{"compound": "SiMe3(NMe2) adsorbed on fluorinated bixbyite In2O3(111), with 10.1 F per nm²", "system": "coverage 0.56 per nm², intact", "method": "r2SCAN+rVV10", "remark": "one of several forms of this termination", "deformation energy of the substrate [eV]": 0.63, "adsorbate deformation energy [eV]": 0.35, "interaction energy of the deformed adsorbate and surface [eV]": -2.42, "dispersion component of the adsorption energy from the nonlocal correlation functional [eV]": -0.47}
{"compound": "HfO₂(-111) (monoclinic, clean surface)", "system": "surface O atom (bonded to 2 Hf, and to B of the adsorbate; level with the adsorbate-free surface's top heavy atom) beside intact adsorbed BF3, coverage 0.76 per nm²", "method": "r2SCAN ΔSCF on r2SCAN+rVV10 geometries", "remark": "its lab check passed, but had no case like this", "binding energy E_b of the oxygen 1s level with respect to the vacuum level of the surface without adsorbates (calibrated to one measured line) [eV]": 536.19, "O 1s binding energy shift relative to the substrate peak [eV]": 0.70, "O 1s CLS in the initial-state approximation, relative to the substrate peak [eV]": -0.28, "relaxation contribution to the O 1s chemical shift with respect to the substrate peak [eV]": 0.98}